First-principles data

With GGA-PBEsol, we obtain for L12 Pt₃In [Pm3̄m] a room-temperature resistivity of 20.0 μΩ cm.
Calculations on Ti₄NiCu [P4/mmm] with r2SCAN meta-GGA yield a room-temperature resistivity of 32.2 μΩ cm.
Calculations on CaRuRhP2 [I-4m2] with r2SCAN meta-GGA yield a room-temperature resistivity of 30.4 μΩ cm.
Calculations on W₃TiC₄ [Pmm2] with GGA-PBEsol yield a room-temperature resistivity of 55.1 μΩ cm.
With GGA-PBEsol, we obtain for Ti₄MoAl₃ [I4/mmm] a room-temperature resistivity of 96.6 μΩ cm.
Measurements on Au (Fm-3m) find a resistivity of 2.4 μΩ cm (fcc, 293 K). Calculations on Au [Fm-3m] with r2SCAN meta-GGA yield a room-temperature resistivity of 2.9 μΩ cm.
With r2SCAN meta-GGA, we obtain for NbMo2CN2 [Amm2] a room-temperature resistivity of 16.1 μΩ cm.
Calculations on Y₃PdAl₃Ge₂ [P6̄2m] with r2SCAN meta-GGA yield a room-temperature resistivity of 55.0 μΩ cm.
With r2SCAN meta-GGA, we obtain for PdNiGeSi [Pmn2₁] a room-temperature resistivity of 14.4 μΩ cm.
Calculations on Nb4TiMo [P-3m1] with r2SCAN meta-GGA yield a room-temperature resistivity of 34.9 μΩ cm.
Calculations on TiAg₅ [P6̄2m] with r2SCAN meta-GGA yield a room-temperature resistivity of 26.7 μΩ cm.
Calculations on Ni3Sn-type LaAl3 [P63/mmc] with GGA-PBEsol yield a room-temperature resistivity of 24.9 μΩ cm.
Calculations on EuGe2-type BaSi₂ ([0001], [11̄00] shear strain component = +3.6%) with r2SCAN meta-GGA yield a room-temperature resistivity of 32.9 μΩ cm.
With r2SCAN meta-GGA, we obtain for TaV₂Mo₃ [Cmmm] a room-temperature resistivity of 6.6 μΩ cm.
Calculations on MgWPt₂ [P4/mmm] with GGA-PBEsol yield a room-temperature resistivity of 13.3 μΩ cm.
In the lab, unstrained Mo (bcc, Im-3m) shows a resistivity of 5.2 μΩ cm (273 K). With GGA-PBEsol, we obtain for Mo (biaxial ε∥ = +1.6%, (110) plane) a room-temperature resistivity of 5.7 μΩ cm.
Calculations on TiNiB4 [Cmmm] with GGA-PBEsol yield a room-temperature resistivity of 41.2 μΩ cm.
Calculations on PtRu₃ [Pm3̄m] with r2SCAN meta-GGA yield a room-temperature resistivity of 9.2 μΩ cm.
Calculations on TiZnGa₂ [P4/mmm] with r2SCAN meta-GGA yield a room-temperature resistivity of 7.8 μΩ cm.
Calculations on Ti₂MoNi [Fm3̄m] with r2SCAN meta-GGA yield a room-temperature resistivity of 12.2 μΩ cm.
With r2SCAN meta-GGA, we obtain for CaZnSn [P4/nmm] a room-temperature resistivity of 48.8 μΩ cm.
Calculations on Ba₂Au₃ [R3̄m] with GGA-PBEsol yield a room-temperature resistivity of 34.4 μΩ cm.
With GGA-PBEsol, we obtain for ZrVB4 [Immm] (on the lattice of TaVB4) a room-temperature resistivity of 7.2 μΩ cm.
Calculations on VSn [I4/mmm] with r2SCAN meta-GGA yield a room-temperature resistivity of 56.4 μΩ cm.
Calculations on Cu₃Ag₃Al₂ [P6̄2m] with GGA-PBEsol yield a room-temperature resistivity of 8.0 μΩ cm.
With GGA-PBEsol, we obtain for PdCu₃ [P6₃/mmc] a room-temperature resistivity of 3.1 μΩ cm.
With r2SCAN meta-GGA, we obtain for BaYPd2Al4 [Amm2] a room-temperature resistivity of 50.8 μΩ cm.
Calculations on PdZnIn4 [P4/mmm] with GGA-PBEsol yield a room-temperature resistivity of 8.0 μΩ cm.
With r2SCAN meta-GGA, we obtain for Zr₂Sn [P6₃/mmc] (remark: doubtful) a room-temperature resistivity of 48.0 μΩ cm.
Calculations on SrAl₂ [P4/nmm] with GGA-PBEsol yield a room-temperature resistivity of 48.1 μΩ cm.
With r2SCAN meta-GGA, we obtain for NbTa₂Ge₂Si₄ [C222] a room-temperature resistivity of 37.9 μΩ cm.
Calculations on HfCoGe₂Si₂ [R3m] with GGA-PBEsol yield a room-temperature resistivity of 19.8 μΩ cm.